{"compound": "Si-terminated IrSi(011) with one Ir atom 0.6 Å below the surface replaced by C", "system": "indexed with b < a < c, C off-site after relaxation", "method": "BEEF-vdW on rescaled rev-vdW-DF2 geometries", "remark": "the same calculation in rev-vdW-DF2 missed its lab check on pure metals", "C-on-Ir formation energy E_form (chemical potentials: gas-phase CH4 − 2 H2 for C, elemental solid for Ir) [eV]": 4.07}
{"compound": "electron-attachment-induced cleavage of vapor-phase CF3OO into neutral CF3O and the atomic oxygen anion", "system": "parent molecule: trifluoromethylperoxyl radical", "method": "PBE0-D3(BJ)//ωB97X-D3(BJ)", "remark": "not checked against measurements", "thermochemical threshold at 0 K [eV]": 1.25}
{"compound": "orthorhombic (Pca2_1) Hf0.5Zr0.5O2(001) ferroelectric capacitor with O-terminated RuO2(100) electrodes at zero bias", "system": "8 cation planes thick, ordered alloy, rutile RuO2 strained to fit the film, abrupt single-domain model, polarization counted from cubic fluorite", "method": "PBEsol on r²SCAN+rVV10 geometries", "remark": "not checked against measurements; sensitive to spin; the film became distorted at an interface", "out-of-plane electric field E_film (negative if opposed to the polarization P) [MV/cm]": -8.2}
{"compound": "single iodine atom substituted into the rhodium lattice 4.0 Å beneath the (110) face", "method": "BEEF-vdW on rescaled rev-vdW-DF2 geometries", "remark": "the same calculation in rev-vdW-DF2 missed its lab check on pure metals", "I-for-Rh substitutional energy with μ(I) = E(HI, gas) − ½E(H2, gas) and μ(Rh) = E(solid Rh) per atom [eV]": 2.12, "E_segr from a like site at 5.2 Å depth to this site (negative if exothermic) [eV]": -0.09}
{"compound": "the gas-phase ion-pair formation e⁻ + In(NHMe) → In⁺ + NHMe⁻ + e⁻", "method": "ωB97M-V//ωB97X-D3(BJ)", "remark": "not checked against measurements", "thermochemical threshold at 0 K [eV]": 8.04}
{"compound": "amorphous SiO2 with 4.1 OH per nm²", "system": "F atom (bonded to Ta; F-Ta 1.87 Å; one of 4 alike) of intact adsorbed TaF5, coverage 0.69 per nm²", "method": "r²SCAN ΔSCF on r²SCAN+rVV10 geometries", "remark": "its lab check passed, but had no case like this; one small patch, and a learned potential made the glass; the surface is metastable, as it has a lower form", "F 1s BE (vs. E_vac of the adsorbate-free surface, one-point calibration to experiment) [eV]": 691.48}
{"compound": "Pbcn-phase HfO2 with Y and Nb substituting 6.25% and 6.25% of the cations, respectively", "system": "no applied stress, one SQS realization with cell contents Hf28Y2Nb2O64", "method": "PBEsol", "remark": "not checked against measurements", "smallest of the three pseudocubic lattice parameters [Å]": 4.922, "intermediate pseudocubic lattice parameter [Å]": 5.204, "max(a_pc, b_pc, c_pc) [Å]": 5.718}
{"compound": "polar orthorhombic (Pca21) HfO2 with Y on 12.5% of the cation sites and compensating vacancies on 3.12% of the O sites", "system": "stress-free, one quasi-random Hf28Y4O62 cell", "method": "r²SCAN", "average clamped static dielectric constant": 22.2, "static dielectric constant along the long a axis at fixed strain": 19.3, "static relative permittivity ε_r along the b axis at constant strain": 22.8, "ε_33^S (static, polar axis c)": 24.5}
{"compound": "m-HfO2", "system": "(H_i–F_O) defect complex, O site with Hf coordination number 3 and average bond distance 2.08 Å, supercell moment 1 μB for charge -1, 0 μB for charge -2, metastable atomic arrangement for charge -2", "method": "DD-r²SCAN + one-dimensional multiphonon theory with HSE06 coupling", "remark": "one charge is never the lowest (negative U); such values missed their lab check badly, and real capture can be far faster", "electron capture cross-section σ_n at 300 K via direct multiphonon emission, defect charge q = -1 before capture [cm²]": 3.6e-17}
{"compound": "tetragonal P42/nmc HfO2 with Sn substituting 18.8% of the cations", "system": "no applied stress, one SQS realization with cell contents Hf26Sn6O64", "method": "PBEsol", "remark": "the same calculation in r2SCAN+rVV10 missed its lab check; the tetragonal cell is distorted, and is tetragonal only on average", "average clamped static dielectric constant": 47.3, "lowest eigenvalue of the clamped static dielectric tensor": 17.4, "middle principal static relative permittivity at fixed strain": 52.0, "largest principal static dielectric constant at fixed strain": 72.6}
{"compound": "H interstitial in amorphous In-Ga-Zn-O (In:Ga:Zn = 4:1:1)", "system": "number of atoms: 174, sample index: 2, Fermi level: CBM, reference: ½H2", "method": "DD-PBE0", "remark": "a learned potential made the glass; not checked against measurements; includes a lasting rearrangement of the glass", "minimum formation energy across sites in the -1 charge state (O–H configuration with two electrons trapped nearby) [eV]": 0.01}
{"compound": "clean Co(0001)", "system": "I atom (bonded to 3 Co of the surface) of reacted EtI (split into C2H5 (on Co) and I (on Co)), adsorbed at a surface density of 1.19 × 10¹⁴ per cm²", "method": "PBEsol ΔSCF on r²SCAN+rVV10 geometries", "remark": "not checked against measurements; other products may be lower", "core-level I 3d5/2 binding-energy shift (relative to I bonded to C in gaseous EtI, after adding the adsorbate-free surface's work function) [eV]": -1.61}
{"compound": "Pd/Si-terminated Fe2P-type Pd2Si(0001) with a flat, clean surface", "system": "cut with its top layer 1.75 Å above the next (Pd/Si) layer, termination variant 1, 145 Å² surface cell", "method": "r²SCAN", "outermost interlayer spacing change (+ expansion, − contraction) [%]": -10.1}
{"compound": "Mo", "space_group": "Im-3m", "system": "F-O pair (F off-centre on a vacant Mo site and interstitial O), 108-site supercell, 2.23 Å apart, sharing no host neighbours, F beside 3 Mo, O beside 5 Mo", "method": "r²SCAN", "d_min(O-Mo) [Å]": 1.99}
{"compound": "m-ZrO2", "system": "interstitial Ag diffusion, path: the lowest for long-range travel, charge +1", "method": "r²SCAN", "remark": "a rival form or path lies close; not checked against measurements", "lowest principal value of the elastic dipole difference, saddle point minus orientation-averaged ground state (positive = expansive) [eV]": 0.7, "ΔP_2 (ΔP_1 ≤ ΔP_2 ≤ ΔP_3), principal values of the saddle-point elastic dipole minus the orientation-averaged ground-state dipole, positive = expansive [eV]": 9.7, "max. principal value of the migration dipole tensor, transition state minus orientational average of the ground state (> 0 for expansion) [eV]": 15.3}
{"compound": "an O vacancy with added S near the interface of amorphous HfO2 on amorphous InGa3Zn2O8", "system": "0.7 Å into the amorphous InGa3Zn2O8 from interface 1", "method": "r²SCAN", "remark": "one site in one model; a nearby site is lower; a lower state of another sort isn't counted; a lower structure may be missing; includes a wider rearrangement of the stack; not checked against measurements", "passivation reaction energy (negative if exothermic) exchanging atoms with orthorhombic S8 (Fermi level at mid-gap of amorphous InGa3Zn2O8) [eV]": -1.18, "energy change on passivating with H2S and liberating H2 (negative if exothermic), E_F at mid-gap of amorphous InGa3Zn2O8 [eV]": -0.90}
{"compound": "bond-breaking step that turns adsorbed CH2C(O)CHCCH into adsorbed CH2CCHCCH plus oxygen adatom on Al/Ir-terminated IrAl(110)", "method": "optB88-vdW//rev-vdW-DF2", "remark": "the same calculation in rev-vdW-DF2 missed its lab check", "E_a from the adsorbed reactant [eV]": 1.43}
{"compound": "amorphous organosilicate dielectric (SiCOH) averaging 0.33 methyl groups per silicon atom (simulated as Si30C10O55H30)", "system": "reaction Si-O + HF → Si-F + H-O of one molecule with one Si-O bond, one bond chosen as representative, 1.62 Å long, coordination 4 O at the attacked Si and 2 Si at the leaving O, angle at that O 132°", "method": "r²SCAN on r²SCAN+rVV10 geometries", "remark": "barely checked against measurements; the glass is a bond-switching model; probably about 0.2 eV too low, to judge by coupled cluster on molecules; the highest of 2 saddles", "transition state energy E_TS (referenced to the free gas and pristine glass) [eV]": 1.12, "E_a (from the molecule's lowest state next to the bond) [eV]": 1.48}
{"compound": "gas-phase reaction Pt(MeCp)Me3 + HF → Pt(MeCp)Me2F + CH4", "method": "transition-state theory on CCSD(T)//PBE0-D3(BJ)", "remark": "not checked against measurements; the barrier from the reactants' complex may be much higher", "lg(k′/s⁻¹) at 200 °C and 100 Pa coreactant partial pressure, pseudo-first-order": -15.0, "lg(k′/s⁻¹) at 300 °C and 100 Pa coreactant partial pressure, pseudo-first-order": -11.9, "lg(k′/s⁻¹) at 400 °C and 100 Pa coreactant partial pressure, pseudo-first-order": -9.7}
{"compound": "single Au atom on free-standing ML 1H-WSe2 with one empty Se column", "method": "rev-vdW-DF2 on r²SCAN+rVV10 geometries", "remark": "the same calculation in r2SCAN+rVV10 missed its lab check", "binding energy at the most stable site, relative to the free atom (positive = bound) [eV]": 2.50, "energy of the transition state for crossing the sheet, with the free atom as zero [eV]": -0.16, "energy of the most strongly bound site measured from the adatom state on the pristine sheet [eV]": -1.64, "energy at the through-sheet saddle point with respect to an adatom on the defect-free sheet [eV]": 0.70}
{"compound": "bond-breaking step that turns adsorbed C2H5 into adsorbed CH3CH plus hydrogen adatom on Al/Sc-terminated Al3Sc(111)", "method": "RPBE//rev-vdW-DF2", "E_a from the adsorbed reactant [eV]": 1.00}
{"compound": "the reaction CH3CHCHC* → CH2CHCHC* + H* on N/Ti-terminated TiN(100)", "method": "harmonic transition-state theory on rev-vdW-DF2", "remark": "this method missed its lab check on barriers", "log10(k_f/s⁻¹) at 200 °C": 1.1, "log10(k_f/s⁻¹) at 300 °C": 3.0, "log10(k_f/s⁻¹) at 400 °C": 4.4, "log₁₀(k_−1/s⁻¹), reverse step, per site with θ = 1 for each reacting adsorbate, T = 300 °C": 7.8}
{"compound": "amorphous In-Ga-O with In:Ga = 1:1", "system": "In atom (bonded to 6 O at 2.02 to 2.47 Å), non-defective cell, melt-quench realization 1", "method": "HSE06 on r²SCAN geometries", "remark": "such values missed their lab check, which had only other elements; a learned potential made the glass", "¹¹⁵In quadrupolar coupling constant C_Q [MHz]": -298}
{"compound": "bare W(110)", "system": "reaction [C2H6N]* + HfCp2Cl2 → Cl* + [C2H6N]Hf(C5H5)2Cl (HfCp2Cl2 = dichlorobis(cyclopentadienyl)hafnium) at a full inhibitor layer of bis(dimethylamino)dimethylsilane (bound by SiMe2(NMe2)2 → SiC4H12N* + C2H6N*; 1.3 per nm²), 1.48 nm² cell, gas at 10 Pa", "method": "transition-state theory on r²SCAN+rVV10", "remark": "not checked against measurements; from a constrained structure, not a true saddle; with estimated vibrations", "log10(net TOF / s⁻¹) at 150 °C, without competing reactions": -17.9, "log10(net TOF / s⁻¹) at 250 °C, without competing reactions": -14.8, "log10(net TOF / s⁻¹) at 350 °C, without competing reactions": -12.7}